{"compound": "AlN (wurtzite), In content 33.3% of cation sites", "system": "stress-free, one quasi-random Al32In16N48 cell, uniform polarization reversal through the layered hexagonal structure", "method": "PBEsol", "remark": "the same calculation in r2SCAN+rVV10 missed its lab check; real films switch at far lower fields", "ideal coercive field from the steepest point of the switching energy profile, forward [MV/cm]": 33.7, "intrinsic coercive field from max. dE/dP along the path, backward switching [MV/cm]": 34.0}
{"compound": "Si(110) with adsorbed H covering the rest of the surface", "system": "band of the Si-H stretch of SiH bonded to two Cl and Ge (one mode per cell) at the reacting site after the step SiH2Cl2(g) → SiHCl2* + H* (at two bonded surface atoms (bare Ge and bare Ge)), 1.3 nm² cell", "method": "PBEsol", "remark": "the product may have lower forms", "harm. freq. [1/cm]": 2163}
{"compound": "Rh on Ir's site in amorphous Ir45Ta55", "system": "mean over sites", "method": "r2SCAN", "remark": "not checked against measurements; a learned potential made the glass; only 2 sites gave a value; sites were chosen for an easy hop of the host's atom", "Eb(solute–V_Ir), neighbouring pair, positive for attraction [eV]": -0.06, "migration barrier into a neighboring Ir vacancy [eV]": 0.90}
{"compound": "bixbyite indium(III) oxide", "system": "substitutional Ti on the In site, charge +1, on the In site with 6 O at 2.13 to 2.23 Å, atom: O with 1 Ti at 1.97 Å and 3 In at 2.22 to 2.32 Å, 2.0 Å from the defect", "method": "r2SCAN", "ground-state Bader charge of O [e]": -1.26, "Bader charge difference Δq of O (defective minus pristine crystal) [e]": 0.03}
{"compound": "hydrogenated amorphous carbon with 36 atomic percent hydrogen (simulated as C96H54)", "system": "one Kr atom", "method": "r²SCAN on r²SCAN+rVV10 geometries", "remark": "not checked against measurements; the glass is a bond-switching model", "median of ETS − E_gas for permeation over 5 cells (TS: highest point of the easiest path through the glass, gas: free-gas reference state) [eV]": 3.16, "median diffusion barrier over 5 cells (highest point on the lowest-barrier path through the glass, relative to the lowest-energy site) [eV]": 2.79}
{"compound": "cubic Ta (tantalum metal)", "space_group": "Im-3m", "system": "Si in solid solution", "method": "RPBE on r²SCAN geometries", "remark": "the same calculation in r2SCAN missed its lab check", "equilibrium Ea for interstitial diffusion, from the ground-state site [eV]": 3.11}
{"compound": "4H-silicon carbide", "system": "substitutional S on the C site, on the hexagonal site of C, net spin 1 μB at charge +1 and 0 μB at charge 0", "method": "HISS", "remark": "such values missed their lab check", "free-to-bound emission linewidth at 0 K (hole capture in charge state 0) [eV]": 0.53}
{"compound": "dissociation of an isolated HCS molecule into CH and S⁻ upon capture of a free electron", "method": "PBE0-D3(BJ)//ωB97X-D3(BJ)", "remark": "not checked against measurements", "0 K thermochemical limit for the reaction [eV]": 4.11}
{"compound": "the reaction TaCl5* + Al* → TaCl4* + AlCl* on Al-terminated Al3Ta(110)", "method": "harmonic transition-state theory on r²SCAN+rVV10//rev-vdW-DF2", "remark": "the same calculation in rev-vdW-DF2 missed its lab check on barriers; the program warned about an electronic state; a lower path, on which other bonds change too, may exist", "base-10 logarithm of the per-site reverse rate constant in s⁻¹ at 300 °C and unit coverages": -2.8}
{"compound": "rhombohedral Al2O3 (aluminum oxide)", "space_group": "R-3c", "system": "corundum-type structure, in compression along [10-10], other stresses relaxed", "method": "r2SCAN", "length of the most stretched Al–O bond at 0% compressive strain [angstrom]": 1.855, "length of the most stretched Al–O bond at 0.8% compressive strain [angstrom]": 1.858, "length of the most stretched Al–O bond at 2% compressive strain [angstrom]": 1.862, "length of the most stretched Al–O bond at 4% compressive strain [angstrom]": 1.868, "length of the most stretched Al–O bond at 6% compressive strain [angstrom]": 1.873, "length of the most stretched Al–O bond at 8% compressive strain [angstrom]": 1.879}
{"compound": "beta-silicon nitride", "space_group": "P6_3/m", "system": "substitutional As on the N site, charge -1, spin 1/2, on the N site with 3 Si at a mean 1.74 Å, about C1 symmetry, nucleus: Si with 4 N at 1.70 to 1.73 Å, 4.75 Å from the atom with the most spin", "method": "HSE06", "remark": "this charge is never the stable one", "atomic spin population (Voronoi partitioning) [electrons]": 0.018, "Ns↑ − Ns↓ in the atom's PAW sphere [electrons]": 0.007, "p contribution to the site's PAW-sphere spin magnetisation [electrons]": 0.009, "d-projected spin magnetization within the atom's PAW sphere [electrons]": 0.001}
{"compound": "beta-gallium(III) oxide", "space_group": "C2/m", "system": "substitutional Ni on the Ga site, charge 0, spin 1/2, on the Ga site with 6 O at a mean 2.00 Å, about C1 symmetry, nucleus: O with 3 Ga at 1.88 to 2.12 Å and 1 Ni at 1.97 Å, 1.97 Å from the atom with the most spin", "method": "HSE06", "isotropic ¹⁷O hyperfine constant A_iso [MHz]": -15.0, "anisotropic part b of the ¹⁷O hyperfine interaction (A∥ = a_iso + 2b) [MHz]": -0.53, "¹⁷O quadrupolar coupling constant CQ [MHz]": -3.09, "electric field gradient asymmetry parameter": 0.72, "atomic spin population (Voronoi partitioning) [electrons]": -0.006, "Ns↑ − Ns↓ in the atom's PAW sphere [electrons]": 0.001}
{"compound": "ZnF + H → Zn + HF (all species adsorbed on W(110))", "method": "RPBE//rev-vdW-DF2", "remark": "this method puts whole depositions too far uphill", "ΔrE for separately adsorbed species [eV]": 1.24}
{"compound": "ruthenium (0001) surface with a quarter of its top-layer atoms replaced by germanium", "method": "PBEsol", "remark": "the added element's arrangement is assumed", "mean d-band energy of surface-layer Ru relative to the Fermi energy [eV]": -1.43}
{"compound": "substitutional Ag at the Ir site 0.3 Å below the Al/Ir-terminated IrAl(110) surface", "method": "r²SCAN+rVV10 on rescaled rev-vdW-DF2 geometries", "remark": "the same calculation in rev-vdW-DF2 missed its lab check on pure metals", "E_f(Ag_Ir) with respect to solid Ag and Ir [eV]": 0.89, "segregation energy relative to the equivalent site 4.4 Å below the surface (negative if this site is favored) [eV]": -1.61}
{"compound": "Li2AgSn", "space_group": "Fm-3m", "system": "r2SCAN structure", "method": "r²SCAN + spin-orbit coupling", "remark": "the lattice has imaginary phonons at 295 K in one or more functionals", "areal ballistic conductance for transport normal to the (001) plane [×10¹⁵ S/m²]": 0.676, "areal ballistic conductance for transport normal to the (110) plane [×10¹⁵ S/m²]": 0.710, "areal ballistic conductance for transport normal to the (111) plane [×10¹⁵ S/m²]": 0.722}
{"compound": "As in place of one Cu atom in the top plane of the Cu(100) surface", "method": "rev-vdW-DF2", "remark": "this method missed its lab check on pure metals", "substitution energy of As for Cu (As referenced to gas-phase AsH3 minus 3/2 H2, Cu to solid Cu) [eV]": -1.58, "segregation energy relative to the equivalent site 5.4 Å below the surface (negative if this site is favored) [eV]": -0.98}
{"compound": "Nb7Ru6B8", "space_group": "P6/m", "system": "r2SCAN structure", "method": "PBEsol + Boltzmann transport with a constant mean free path", "remark": "the same calculation in r2SCAN missed its lab check; a component's sign depends on the scattering that is assumed; so anisotropic that a polycrystal's value can lie far from the mean", "initial slope dρ_H/dB of the ordinary Hall resistivity for B ∥ a at 295 K (negative if electron-like) [×10⁻¹⁰ m³/C]": 1.47, "ordinary part of the weak-field Hall coefficient at 295 K for H//c (RH < 0 if electron-like) [×10⁻¹⁰ m³/C]": -12.6, "ordinary RH at 295 K (low-field limit, directional average, negative if electron-like) [×10⁻¹⁰ m³/C]": -3.22}
{"compound": "bare (010) surface of NiSi (space group Pnma, b < a and b < c)", "system": "surface Si atom (bonded to 4 Ni and Si, and to Ga of the adsorbate; 0.2 Å above the adsorbate-free surface's top heavy atom; one of 2 alike) beside reacted GaCl3 (split into Cl2Ga (on Ni and Si) and Cl (on Si)), coverage 0.89 per nm²", "method": "r²SCAN+rVV10", "remark": "the thin slab distorts; the surface is metastable, as it has a lower form; other products may be lower", "shortest Si-Ni bond distance [angstrom]": 2.29, "largest bond length d(Si–Ni) [angstrom]": 2.47, "internuclear distance of the silicon-silicon bond [angstrom]": 2.47, "Si–Ga bond length to the adsorbate [angstrom]": 2.48}
{"compound": "Zn-Ta co-doped h-BN-like GaN (4.17% Zn, 2.08% Ta of cation sites), constrained to be planar", "system": "stress-free, one quasi-random Ga45Zn2TaN48 cell", "method": "r²SCAN+rVV10", "remark": "not checked against measurements", "E − Ewz [meV per formula unit]": 443.6}
{"compound": "surface reaction CCHCHC(ads) → CHCHC(ads) + C(ads) on the Si/Ti-terminated (131) face of C54-TiSi2 (lattice parameters a < b < c)", "method": "RPBE//rev-vdW-DF2", "remark": "the saddle has no imaginary mode on a rigid slab; the barrier may be too low, as DFT didn't follow the whole path", "transition-state energy relative to the adsorbed reactant [eV]": 1.71}
{"compound": "slab model of the monoclinic ZrO2 (-101) surface (P21/c, free-standing, 8 cation layers)", "system": "with 1 × (O replaced by NH) on each face per 35 Å² cell", "method": "one-shot HSE06 on r²SCAN+rVV10 orbitals and geometries", "remark": "not checked against measurements; sensitive to the arrangement of H; the k-mesh can miss a band edge", "average ionization potential of the two surfaces [eV]": 6.22, "electron affinity χ (two-surface average) [eV]": 1.61, "computed band gap Eg (counting any surface states) [eV]": 4.61}
{"compound": "amorphous phase of In-Ga-Zn-O with 2:1:1 cation stoichiometry", "system": "O atom (bonded to 3 In and 1 Zn; 3.10 Å from the defect) at interstitial H (charge -1; as H on metal; nearest metals Zn at 1.6 Å, In at 1.8 Å, In at 3.2 Å, In at 3.4 Å and Ga at 3.5 Å)", "method": "LAK on r²SCAN geometries", "remark": "such values missed their lab check; a learned potential made the glass; usually not the lowest form at this charge; includes a lasting rearrangement of the glass", "¹⁷O quadrupole coupling constant (C_Q) [MHz]": 1.77}
{"compound": "Cu2O(100) with 5.6 bridging OH per nm² (a model of copper's native oxide)", "system": "reaction O-[C4H12NSi]* + HfCl4 → O-HfCl3* + [C4H12NSi]Cl at a full inhibitor layer of bis(dimethylamino)dimethylsilane (bound by SiMe2(NMe2)2 + H* → SiC4H12N* + C2H7N; 1.4 per nm²), 1.43 nm² cell", "method": "r²SCAN+rVV10", "TS bond length of the reacting Si–Cl pair [angstrom]": 2.35, "TS bond length of the reacting Hf–O pair [angstrom]": 2.06, "TS bond length of the reacting Si–O pair [angstrom]": 2.56, "TS bond length of the reacting Hf–Cl pair [angstrom]": 2.78}